Relaxed structures from a DFT study of these cases:
- C on Si's site with added F near the interface of nitrided SiO2 on the polar faces of 4H-SiC
- C on Si's site near the interface of nitrided SiO2 on the polar faces of 4H-SiC

They can include metastable forms and reference structures, such as a clean host or a free molecule. Learned potentials proposed many of the starting structures, and made any amorphous part.

A periodic cell (C84FH3N13O62Si121, net moment 1 μB), relaxed in HSE06:
284
Lattice="11.0972 0 0 -0.4268 11.089 0 -0.4669 -0.38 26.8402" pbc="T T T"
C 7.994 0.68 0.567
C 2.039 2.042 0.728
C 3.293 7.273 0.711
C 0.208 7.92 0.698
C 10.136 2.919 0.825
C 6.342 6.493 0.771
C 1.22 5.037 0.89
N 8.379 8.762 0.919
N 5.411 9.542 0.901
N 10.55 10.946 0.926
N 5.012 1.354 0.958
N 7.101 3.584 1.006
N 4.201 4.261 1.004
N 9.252 5.799 1.04
N 2.456 10.225 0.969
Si 9.736 1.111 1.333
Si 5.032 7.83 1.312
Si 10.051 9.263 1.322
Si 7.109 9.984 1.282
Si 1.584 0.303 1.379
Si 6.688 1.879 1.38
Si 3.766 2.566 1.391
Si 0.773 3.309 1.45
Si 2.952 5.494 1.449
Si 8.051 7.051 1.431
Si 1.996 8.526 1.356
Si 4.145 10.734 1.392
Si 8.781 4.112 1.464
Si 5.849 4.754 1.466
Si -0.157 6.224 1.491
C 9.689 1.109 3.236
C 4.998 7.746 3.224
C 10.131 9.212 3.233
C 7.135 10.004 3.208
C 1.584 0.356 3.268
C 6.716 1.831 3.269
C 3.717 2.567 3.284
C 0.753 3.308 3.316
C 8.837 4.061 3.328
C 5.861 4.803 3.331
C 2.888 5.539 3.317
C -0.114 6.26 3.341
C 7.984 7.029 3.304
C 1.996 8.47 3.251
C 4.147 10.708 3.275
Si 6.283 0.114 3.898
Si 3.292 0.845 3.912
Si 0.306 1.579 3.905
Si 8.413 2.326 3.913
Si 5.43 3.063 3.922
Si 2.458 3.804 3.937
Si 10.554 4.533 3.947
Si 7.563 5.301 3.948
Si 4.587 6.036 3.931
Si 1.596 6.759 3.929
Si 9.696 7.509 3.927
Si 6.704 8.271 3.881
Si 3.715 8.979 3.882
Si 0.728 9.715 3.89
Si 8.844 10.462 3.865
C 6.284 0.11 5.796
C 3.296 0.846 5.803
C 0.305 1.58 5.796
C 8.417 2.322 5.803
C 5.433 3.064 5.811
C 2.45 3.805 5.822
C 10.556 4.536 5.826
C 7.564 5.293 5.828
C 4.581 6.032 5.819
C 1.593 6.759 5.817
C 9.697 7.503 5.813
C 6.701 8.252 5.785
C 3.718 8.976 5.785
C 0.734 9.711 5.785
C 8.843 10.453 5.769
Si 1.589 0.346 6.412
Si 9.696 1.085 6.411
Si 6.71 1.832 6.43
Si 3.727 2.57 6.434
Si 0.741 3.303 6.434
Si 8.842 4.051 6.43
Si 5.856 4.793 6.44
Si 2.875 5.532 6.444
Si -0.118 6.267 6.433
Si 7.986 7.02 6.433
Si 4.999 7.755 6.429
Si 2.014 8.485 6.424
Si 10.124 9.228 6.415
Si 7.136 9.968 6.414
Si 4.149 10.702 6.419
C 1.593 0.341 8.292
C 9.695 1.081 8.293
C 6.709 1.837 8.317
C 3.727 2.572 8.317
C 0.742 3.298 8.319
C 8.84 4.053 8.305
C 5.854 4.789 8.327
C 2.872 5.527 8.331
C -0.119 6.264 8.314
C 7.988 7.015 8.325
C 4.995 7.747 8.317
C 2.012 8.482 8.312
C 10.127 9.227 8.301
C 7.136 9.962 8.304
C 4.15 10.701 8.311
Si 7.986 0.598 8.931
Si 5 1.341 8.948
Si 2.029 2.05 8.934
Si 10.112 2.81 8.91
Si 1.162 5.034 8.946
Si 9.273 5.772 8.946
Si 0.302 7.989 8.941
Si 8.426 8.744 8.945
Si 5.428 9.466 8.945
Si 2.441 10.203 8.94
Si -0.536 10.949 8.927
Si 7.142 3.564 8.953
Si 4.15 4.294 8.968
Si 6.276 6.517 8.951
Si 3.287 7.256 8.961
C -0.103 -0.136 10.814
C 7.978 0.598 10.816
C 4.994 1.347 10.841
C 2.035 2.023 10.819
C 10.106 2.801 10.777
C 7.155 3.572 10.85
C 1.158 5.019 10.837
C 9.276 5.771 10.842
C 6.277 6.518 10.842
C 0.291 7.981 10.832
C 8.437 8.754 10.843
C 5.423 9.455 10.84
C 2.444 10.19 10.831
C 4.154 4.297 10.872
C 3.271 7.255 10.864
Si 0.73 3.25 11.344
Si 9.693 1.084 11.41
Si 6.705 1.846 11.443
Si 7.995 7.023 11.431
Si 7.128 9.965 11.448
Si 4.151 10.702 11.446
Si 1.6 0.299 11.495
Si 3.705 2.571 11.494
Si 8.881 4.042 11.475
Si 5.874 4.795 11.489
Si 2.858 5.526 11.486
Si -0.119 6.254 11.486
Si 4.983 7.727 11.484
Si 1.971 8.486 11.479
Si 10.158 9.251 11.47
C 0.73 3.14 13.146
C 9.684 1.081 13.277
C 6.7 1.862 13.307
C 8.011 7.055 13.285
C 7.132 9.963 13.33
C 4.154 10.7 13.326
C 3.671 2.577 13.411
C 8.934 4.041 13.411
C 5.912 4.811 13.4
C 2.842 5.538 13.373
C -0.123 6.252 13.403
C 4.943 7.713 13.395
C 1.847 8.576 13.378
C 10.305 9.312 13.393
C 1.564 0.117 13.469
Si 6.272 0.136 13.939
Si 0.3 1.468 13.88
Si 8.427 2.325 13.917
Si 2.283 3.81 13.943
Si 7.675 5.329 13.938
Si 9.714 7.591 13.921
Si 3.65 8.995 13.889
Si 8.837 10.487 13.935
Si 3.299 0.802 14.011
Si 5.431 3.094 14.002
Si -0.337 4.444 13.979
Si 4.553 5.956 14.039
Si 6.687 8.24 13.956
C 0.722 9.645 13.958
Si 1.557 6.76 14.06
C 1.027 4.147 15.332
H 6.685 8.225 15.434
F 0.249 1.533 15.477
O 8.403 2.154 15.548
O 7.94 5.516 15.546
O 3.51 8.969 15.507
N 0.718 9.463 15.482
O 3.63 0.92 15.625
N 9.464 7.858 15.609
O 8.533 10.7 15.556
N 6.295 0.393 15.679
O 4.534 5.645 15.674
N 5.374 3.078 15.761
N 1.649 6.871 15.818
Si 7.922 0.727 16.174
Si 2.094 8.544 16.168
Si 5.039 1.436 16.289
H 0.944 3.769 16.347
Si 8.94 6.439 16.425
Si -0.6 8.907 16.52
Si 5.022 4.487 16.726
O 10.296 5.578 16.737
Si 0.599 6.356 17.114
O 0.071 7.838 17.564
O 7.898 0.861 17.75
O 6.139 5.195 17.677
O 8.15 6.917 17.72
O 2.472 8.709 17.711
O 9.939 9.875 17.695
O 4.851 1.495 17.901
O 3.954 3.94 17.853
Si 6.852 6.381 18.507
O 1.137 5.773 18.552
O 5.886 7.659 18.72
Si 4 2.594 18.765
O 0.221 0.809 18.911
O 2.49 2.092 19.021
Si 7.621 0.34 19.242
Si 10.039 10.536 19.163
Si 2.394 8.982 19.282
O 5.989 10.343 19.289
O 2.03 10.548 19.42
Si 1.674 0.861 19.628
Si 5.465 8.858 19.721
O 8.545 10.698 19.683
O 7.459 5.813 19.885
O 3.871 8.825 19.899
Si 0.67 6.454 19.985
O 1.378 7.93 19.997
O 7.477 1.679 20.13
O 10.136 6.241 20.09
O 4.665 2.76 20.219
O -0.364 9.888 20.524
Si 8.814 5.508 20.713
O 8.946 3.879 20.807
O 1.379 0.949 21.232
O 6.107 8.496 21.15
Si 7.96 2.687 21.309
O 1.198 5.766 21.36
Si 5.169 2.592 21.741
Si 0.203 10.71 21.826
O 6.589 3.362 21.868
O 7.592 10.424 22.131
O 5.48 1.061 22.184
O 8.567 6.078 22.195
O 8.686 1.83 22.482
Si 6.595 9.213 22.492
O 10.51 0.001 22.791
O 4.041 3.105 22.76
O 1.271 9.941 22.777
Si 8.96 0.316 22.993
Si 1.31 5.798 22.968
O 5.356 9.82 23.325
O 1.874 4.369 23.433
O 7.363 8.139 23.372
Si 7.742 6.588 23.464
O 2.351 6.922 23.465
Si 5.3 0.243 23.569
O 6.404 5.704 23.686
O -0.071 6.088 23.749
O 3.734 0.224 23.871
Si 3.197 3.667 24.005
Si 2.041 10.368 24.143
O 8.586 0.003 24.554
O 4.593 7.321 24.705
O 6.129 0.888 24.822
O 4.187 4.695 24.766
Si 5.296 5.864 24.839
O 8.659 6.535 24.774
Si 2.997 7.531 24.804
O 2.563 9.063 24.916
O 1.523 0.145 25.119
O 2.63 2.567 25.051
Si 10.136 6.037 25.098
O -0.046 2.163 25.235
O 8.284 2.349 25.375
Si 7.6 0.856 25.53
O 9.973 4.463 25.491
Si 1.436 1.66 25.685
Si 9.74 2.903 25.849
O 2.543 6.724 26.146
O -0.297 7.12 26.144
O 6.105 5.851 26.23
H 0.79 4.663 26.641

A periodic cell (C84FH3N13O62Si121, charge -1), relaxed in HSE06:
284
Lattice="11.0972 0 0 -0.4268 11.089 0 -0.4669 -0.38 26.8402" pbc="T T T"
C 7.997 0.695 0.575
C 2.044 2.057 0.731
C 3.297 7.281 0.697
C 0.211 7.929 0.682
C 10.141 2.933 0.83
C 6.343 6.506 0.762
C 1.224 5.049 0.894
N 8.381 8.776 0.919
N 5.415 9.557 0.902
N 10.553 10.961 0.928
N 5.016 1.369 0.963
N 7.105 3.599 1.009
N 4.205 4.275 1.006
N 9.253 5.811 1.039
N 2.459 10.241 0.971
Si 9.739 1.126 1.339
Si 5.034 7.843 1.307
Si 2 8.538 1.346
Si 10.055 9.275 1.319
Si 7.112 9.999 1.288
Si 1.588 0.318 1.383
Si 6.691 1.894 1.388
Si 3.77 2.582 1.397
Si 8.052 7.064 1.428
Si 4.148 10.749 1.397
Si 0.777 3.323 1.455
Si 8.785 4.126 1.468
Si 5.852 4.769 1.467
Si 2.956 5.508 1.451
Si -0.154 6.238 1.487
C 9.693 1.125 3.241
C 5.001 7.761 3.221
C 1.999 8.485 3.245
C 10.135 9.227 3.231
C 7.138 10.02 3.212
C 1.587 0.373 3.271
C 6.719 1.848 3.275
C 3.72 2.584 3.289
C 0.756 3.324 3.32
C 8.841 4.077 3.332
C 5.865 4.82 3.333
C 2.891 5.555 3.319
C -0.112 6.277 3.339
C 7.985 7.045 3.303
C 4.15 10.725 3.278
Si 6.286 0.132 3.905
Si 3.294 0.862 3.919
Si 0.308 1.596 3.913
Si 8.416 2.343 3.922
Si 5.433 3.08 3.93
Si 2.461 3.821 3.944
Si 4.589 6.053 3.936
Si 1.598 6.776 3.931
Si 9.699 7.525 3.929
Si 6.707 8.287 3.884
Si 3.718 8.995 3.883
Si 0.731 9.731 3.892
Si 8.848 10.479 3.871
Si 10.557 4.55 3.952
Si 7.566 5.317 3.954
C 6.287 0.13 5.8
C 3.297 0.865 5.808
C 0.307 1.6 5.802
C 8.419 2.342 5.811
C 5.434 3.083 5.817
C 2.451 3.824 5.827
C 10.558 4.555 5.83
C 7.567 5.311 5.833
C 4.583 6.051 5.822
C 1.595 6.779 5.818
C 9.699 7.522 5.814
C 6.704 8.271 5.787
C 3.72 8.995 5.785
C 0.737 9.731 5.787
C 8.846 10.474 5.774
Si 1.59 0.367 6.423
Si 9.698 1.106 6.426
Si 6.712 1.852 6.442
Si 3.727 2.589 6.446
Si 0.742 3.322 6.448
Si 8.845 4.069 6.443
Si 5.859 4.812 6.449
Si -0.115 6.287 6.442
Si 7.988 7.039 6.441
Si 5.001 7.775 6.435
Si 2.016 8.505 6.43
Si 10.127 9.248 6.423
Si 7.139 9.988 6.423
Si 4.152 10.722 6.427
Si 2.876 5.551 6.453
C 1.592 0.367 8.3
C 9.697 1.106 8.306
C 6.71 1.859 8.326
C 3.724 2.592 8.325
C 0.742 3.319 8.329
C 8.845 4.073 8.317
C 5.856 4.809 8.331
C 2.872 5.548 8.335
C -0.117 6.285 8.32
C 7.99 7.036 8.329
C 4.997 7.77 8.318
C 2.014 8.506 8.313
C 10.129 9.25 8.304
C 7.138 9.985 8.309
C 4.154 10.725 8.315
Si -0.109 -0.118 8.943
Si 7.987 0.621 8.946
Si 10.118 2.835 8.941
Si 0.302 8.011 8.948
Si 2.442 10.23 8.945
Si 4.999 1.367 8.963
Si 2.025 2.077 8.961
Si 7.146 3.587 8.969
Si 4.152 4.313 8.976
Si 1.161 5.052 8.965
Si 9.275 5.793 8.961
Si 6.277 6.539 8.959
Si 3.288 7.277 8.968
Si 8.428 8.766 8.954
Si 5.43 9.488 8.954
C -0.104 -0.113 10.827
C 7.979 0.623 10.827
C 2.027 2.055 10.848
C 10.113 2.829 10.811
C 9.278 5.795 10.85
C 6.275 6.541 10.844
C 0.292 8.007 10.83
C 8.437 8.777 10.846
C 5.424 9.48 10.845
C 2.446 10.224 10.825
C 4.991 1.38 10.852
C 7.16 3.598 10.861
C 4.155 4.316 10.868
C 1.157 5.038 10.85
C 3.272 7.277 10.862
Si 9.694 1.108 11.437
Si 0.732 3.281 11.421
Si 7.994 7.045 11.44
Si 1.599 0.323 11.516
Si 6.706 1.874 11.458
Si 3.695 2.606 11.53
Si 8.885 4.073 11.511
Si 5.869 4.816 11.497
Si 2.861 5.54 11.49
Si -0.115 6.279 11.502
Si 4.982 7.749 11.495
Si 1.975 8.519 11.47
Si 10.159 9.271 11.485
Si 7.131 9.988 11.461
Si 4.152 10.733 11.45
C 0.727 3.186 13.238
C 9.684 1.104 13.302
C 6.702 1.891 13.319
C 8.006 7.075 13.284
C 1.86 8.62 13.344
C 7.138 9.986 13.339
C 4.157 10.739 13.319
C 3.652 2.621 13.446
C 8.932 4.081 13.447
C 5.896 4.831 13.396
C 2.846 5.555 13.352
C -0.106 6.29 13.4
C 4.941 7.738 13.401
C 10.301 9.326 13.401
C 1.563 0.142 13.482
Si 6.275 0.16 13.939
Si 0.301 1.492 13.914
Si 8.429 2.358 13.942
Si 7.646 5.355 13.948
Si 9.713 7.598 13.931
Si 3.65 9.035 13.889
Si 3.295 0.834 14.018
Si 5.419 3.116 14.014
Si 4.54 5.976 14.047
Si 1.605 6.816 14.01
Si 6.688 8.261 13.964
C 0.722 9.648 13.968
Si 8.846 10.501 13.964
Si 2.242 3.897 14.075
Si -0.324 4.508 14.073
H 6.681 8.256 15.44
F 0.243 1.491 15.512
O 3.509 9.06 15.495
N 0.719 9.426 15.474
O 3.622 0.934 15.632
O 8.396 2.167 15.571
C 0.989 4.381 15.574
O 7.804 5.567 15.554
N 9.429 7.832 15.608
O 8.533 10.711 15.582
N 6.293 0.4 15.678
O 4.537 5.634 15.676
N 1.815 6.89 15.708
N 5.377 3.077 15.772
H 0.724 3.446 16.076
Si 7.917 0.733 16.183
Si 2.114 8.519 16.158
Si 5.036 1.436 16.289
Si 8.885 6.42 16.434
Si -0.508 8.713 16.531
Si 5.002 4.476 16.736
O 10.151 5.483 16.714
Si 0.725 5.92 16.813
O 0.221 7.55 17.375
O 6.101 5.17 17.712
O 8.084 6.945 17.716
O 2.528 8.748 17.686
O 7.882 0.843 17.761
O 10.074 9.631 17.773
O 4.845 1.472 17.901
O 3.928 3.906 17.853
O 1.151 5.564 18.446
Si 6.822 6.365 18.517
Si 3.964 2.555 18.751
O 5.831 7.617 18.764
O 0.176 0.704 18.915
O 2.461 2.022 18.997
Si 7.62 0.26 19.231
Si 10.046 10.396 19.178
Si 2.369 8.922 19.255
O 5.948 10.309 19.288
O 1.98 10.48 19.462
Si 1.636 0.801 19.615
O 8.518 10.539 19.61
Si 5.416 8.832 19.741
Si 0.674 6.33 19.809
O 7.448 5.78 19.882
O 1.34 7.833 19.873
O 3.826 8.787 19.939
O 10.135 6.147 20.001
O 7.517 1.579 20.158
O 4.624 2.706 20.216
O -0.395 9.825 20.593
Si 8.824 5.457 20.665
O 8.938 3.825 20.782
O 1.343 0.929 21.222
O 6.073 8.502 21.174
Si 7.964 2.636 21.3
O 1.186 5.736 21.277
Si 5.16 2.544 21.722
O 6.582 3.31 21.833
Si 0.195 10.691 21.846
O 7.621 10.405 22.136
O 5.476 1.016 22.184
O 8.593 6.031 22.161
O 8.687 1.818 22.506
Si 6.614 9.202 22.499
O 10.523 -0.003 22.837
O 4.055 3.064 22.764
O 1.281 9.941 22.795
Si 1.313 5.786 22.879
Si 8.969 0.304 23.012
O 7.396 8.107 23.341
O 1.895 4.366 23.371
Si 7.77 6.555 23.424
O 2.348 6.909 23.423
O 5.409 9.813 23.381
Si 5.316 0.229 23.587
O 6.424 5.685 23.675
O -0.047 6.069 23.716
O 3.755 0.196 23.907
Si 3.2 3.664 23.978
Si 2.049 10.354 24.16
O 8.579 -0.002 24.572
O 4.195 4.688 24.742
O 8.683 6.51 24.741
O 4.588 7.306 24.664
O 6.133 0.912 24.831
Si 5.305 5.858 24.816
Si 2.989 7.503 24.771
O 2.549 9.032 24.92
O 2.617 2.582 25.039
O 1.541 0.142 25.14
Si 10.165 6.032 25.067
O -0.047 2.149 25.241
O 8.292 2.357 25.38
Si 7.603 0.868 25.538
O 10.003 4.464 25.491
Si 1.442 1.663 25.686
Si 9.75 2.908 25.851
O 2.559 6.702 26.131
O -0.291 7.125 26.126
O 6.099 5.863 26.22
H 0.798 4.673 26.645

A periodic cell (C83H3N13O62Si122), relaxed in r2SCAN:
283
Lattice="11.0972 0 0 -0.4268 11.089 0 -0.4669 -0.38 26.8402" pbc="T T T"
C 7.986 0.692 0.544
C 2.028 2.049 0.713
C 3.286 7.277 0.694
C 0.207 7.936 0.686
C 10.13 2.929 0.799
C 6.341 6.503 0.754
N 5.006 1.367 0.926
C 1.216 5.046 0.866
N 8.376 8.774 0.889
N 5.406 9.555 0.867
N 2.449 10.239 0.943
N 10.543 10.959 0.9
N 7.096 3.597 0.975
N 4.195 4.273 0.975
N 9.251 5.811 1.008
Si 9.729 1.125 1.31
Si 5.028 7.84 1.278
Si 1.993 8.539 1.332
Si 10.046 9.277 1.298
Si 7.105 9.996 1.254
Si 1.577 0.314 1.361
Si 6.682 1.892 1.353
Si 3.758 2.578 1.364
Si 0.764 3.321 1.429
Si 8.778 4.124 1.435
Si 5.843 4.766 1.44
Si 2.945 5.503 1.428
Si 8.05 7.063 1.404
Si 4.139 10.747 1.361
Si -0.158 6.237 1.468
C 9.685 1.124 3.216
C 6.711 1.846 3.245
C 4.994 7.759 3.196
C 1.992 8.485 3.23
C 10.126 9.227 3.214
C 7.131 10.017 3.184
C 4.142 10.723 3.248
C 1.578 0.369 3.251
C 3.711 2.58 3.262
C 0.746 3.322 3.297
C 8.834 4.075 3.303
C 5.857 4.816 3.308
C 2.882 5.55 3.297
C -0.118 6.273 3.32
C 7.983 7.042 3.28
Si 8.839 10.478 3.847
Si 6.278 0.129 3.875
Si 3.287 0.859 3.893
Si 0.3 1.594 3.891
Si 8.408 2.341 3.894
Si 5.423 3.077 3.903
Si 2.453 3.816 3.92
Si 10.549 4.548 3.93
Si 7.56 5.314 3.927
Si 4.582 6.049 3.908
Si 1.591 6.773 3.909
Si 9.693 7.524 3.908
Si 6.701 8.284 3.855
Si 3.712 8.994 3.858
Si 0.723 9.731 3.875
C 6.278 0.126 5.774
C 3.29 0.863 5.788
C 0.301 1.599 5.787
C 8.413 2.34 5.789
C 5.425 3.08 5.794
C 2.444 3.821 5.807
C 10.552 4.554 5.813
C 7.563 5.306 5.811
C 4.577 6.047 5.798
C 1.589 6.777 5.8
C 9.695 7.521 5.797
C 6.699 8.268 5.761
C 3.715 8.992 5.763
C 0.73 9.732 5.774
C 8.839 10.474 5.756
Si 1.584 0.367 6.41
Si 9.692 1.106 6.407
Si 6.705 1.848 6.411
Si 3.719 2.585 6.424
Si 0.736 3.322 6.426
Si 8.841 4.065 6.422
Si 5.853 4.809 6.42
Si 2.869 5.548 6.427
Si -0.12 6.286 6.423
Si 7.982 7.036 6.413
Si 4.998 7.772 6.405
Si 2.01 8.504 6.408
Si 10.12 9.248 6.404
Si 7.131 9.986 6.394
Si 4.145 10.718 6.402
C 1.589 0.37 8.299
C 9.694 1.107 8.296
C 6.702 1.854 8.298
C 3.717 2.589 8.313
C 0.737 3.324 8.314
C 8.842 4.067 8.306
C 5.852 4.808 8.308
C 2.867 5.545 8.316
C -0.121 6.286 8.311
C 7.984 7.032 8.305
C 4.997 7.766 8.293
C 2.009 8.504 8.296
C 10.121 9.25 8.292
C 7.129 9.981 8.283
C 4.145 10.718 8.294
Si -0.115 -0.119 8.934
Si 7.979 0.616 8.919
Si 4.996 1.355 8.933
Si 10.124 2.833 8.932
Si 7.136 3.579 8.935
Si 4.15 4.313 8.947
Si 1.158 5.052 8.949
Si 9.267 5.795 8.934
Si 6.274 6.536 8.932
Si 3.291 7.276 8.932
Si 0.299 8.018 8.931
Si 8.415 8.762 8.926
Si 5.422 9.485 8.928
Si 2.438 10.224 8.937
Si 2.013 2.087 8.95
C -0.108 -0.113 10.822
C 7.971 0.618 10.795
C 4.991 1.356 10.829
C 10.129 2.834 10.822
C 7.146 3.585 10.832
C 4.158 4.317 10.85
C 9.27 5.796 10.833
C 6.277 6.535 10.828
C 3.287 7.275 10.823
C 0.29 8.024 10.827
C 8.414 8.77 10.82
C 5.414 9.474 10.825
C 2.436 10.214 10.827
C 2.015 2.085 10.853
C 1.157 5.053 10.854
Si 9.691 1.102 11.43
Si 6.704 1.856 11.433
Si 8.864 4.061 11.449
Si 2.874 5.562 11.45
Si 7.987 7.044 11.429
Si 7.113 9.989 11.436
Si 4.138 10.712 11.447
Si 1.594 0.353 11.509
Si 3.718 2.59 11.465
Si 0.733 3.309 11.466
Si 5.874 4.814 11.471
Si -0.124 6.307 11.457
Si 4.989 7.748 11.471
Si 1.995 8.491 11.462
Si 10.119 9.276 11.46
C 9.647 1.083 13.258
C 6.695 1.874 13.301
C 0.712 3.19 13.341
C 2.885 5.563 13.337
C 7.99 7.054 13.295
C 1.982 8.448 13.347
C 7.083 9.98 13.32
C 4.136 10.705 13.337
C 1.627 0.305 13.398
C 3.725 2.6 13.381
C 8.888 4.055 13.383
C 5.911 4.825 13.387
C -0.137 6.333 13.367
C 4.975 7.723 13.394
C 10.106 9.309 13.368
Si 2.429 3.858 13.836
Si 6.249 0.146 13.936
Si 8.428 2.313 13.916
Si 10.624 4.586 13.858
Si 7.644 5.34 13.935
Si 9.659 7.612 13.94
Si 3.685 8.974 13.912
Si 8.761 10.518 13.926
Si 3.308 0.854 13.991
Si 5.46 3.114 13.995
Si 4.582 5.982 14.031
Si 6.688 8.259 13.96
Si 0.738 9.699 14.039
Si 1.578 6.719 14.063
Si 0.236 1.414 14.18
C 0.921 3.944 14.88
H 6.696 8.246 15.441
O 7.933 5.474 15.548
O 3.501 8.923 15.537
O 3.619 0.963 15.616
O 8.386 2.161 15.554
H 0.705 3.173 15.624
O 8.496 10.681 15.563
N 6.283 0.399 15.68
O 4.536 5.663 15.668
N 9.507 7.786 15.656
N 5.381 3.095 15.752
N 1.637 6.782 15.84
N 0.759 9.407 15.79
Si 7.912 0.727 16.184
Si 5.041 1.45 16.283
Si 2.146 8.423 16.277
Si 8.972 6.348 16.437
Si 5.007 4.492 16.723
O 10.333 5.452 16.704
Si -0.603 8.79 16.678
Si 0.607 6.251 17.159
O 6.113 5.188 17.695
O 0.037 7.685 17.699
O 7.901 0.847 17.764
O 3.915 3.926 17.823
O 8.202 6.811 17.75
O 2.607 8.398 17.806
O 9.795 9.709 17.81
O 4.885 1.503 17.899
Si 6.858 6.361 18.52
O 1.152 5.651 18.59
Si 3.985 2.581 18.744
O 5.923 7.673 18.698
O 0.238 0.686 18.869
O 2.5 1.992 18.962
Si 10 10.471 19.217
Si 7.606 0.364 19.267
Si 2.448 8.853 19.335
O 5.993 10.341 19.321
O 2.031 10.415 19.312
Si 1.704 0.742 19.561
Si 5.505 8.84 19.745
O 8.544 10.786 19.773
O 7.428 5.804 19.919
Si 0.673 6.37 20.008
O 3.915 8.791 20
O 7.416 1.715 20.131
O 10.132 6.206 20.098
O 1.412 7.835 20.07
O 4.621 2.79 20.207
O -0.386 9.806 20.558
Si 8.796 5.51 20.736
O 8.919 3.882 20.848
O 6.204 8.449 21.143
O 1.446 0.84 21.174
Si 7.915 2.697 21.33
O 1.184 5.655 21.377
Si 5.122 2.602 21.73
Si 0.21 10.663 21.825
O 6.541 3.373 21.889
O 5.435 1.06 22.149
O 8.565 6.123 22.205
O 7.594 10.415 22.158
O 8.645 1.83 22.493
Si 6.6 9.198 22.502
O 3.981 3.107 22.742
O 10.525 0.048 22.765
O 1.252 9.886 22.8
Si 8.968 0.322 22.996
Si 1.291 5.775 22.982
O 5.311 9.802 23.261
O 2.347 6.91 23.438
O 7.334 8.148 23.441
Si 5.276 0.23 23.531
O 1.829 4.362 23.527
Si 7.726 6.595 23.482
O 6.393 5.691 23.661
O -0.099 6.117 23.726
O 3.713 0.214 23.862
Si 3.179 3.651 24.025
Si 2.032 10.344 24.153
O 8.619 0.006 24.564
O 4.588 7.304 24.695
O 6.135 0.865 24.774
O 4.193 4.669 24.771
Si 5.294 5.847 24.825
O 8.634 6.518 24.797
Si 2.99 7.511 24.786
O 2.572 9.046 24.927
O 1.504 0.119 25.123
O 2.642 2.526 25.058
Si 10.125 6.04 25.087
O -0.057 2.145 25.207
O 8.267 2.361 25.348
Si 7.597 0.858 25.508
O 9.985 4.458 25.459
Si 1.422 1.642 25.676
Si 9.733 2.901 25.82
O 2.523 6.69 26.116
O -0.293 7.134 26.116
O 6.128 5.844 26.205
H 0.793 4.672 26.616
